Simulation summary

| formula | space group | theory | mean electron mass [electron masses] |
|---|---|---|---|
| InScGaAlO6 | Cm | LAK | 0.36 |
| Al3GaTeSeS2 | P1 | DFT-LDA | 0.42 |
| HfSnGeSiO8 | C2 | mBJ | 0.45 |
| Zn2CdSSe2 | P1 | r²SCAN | 0.14 |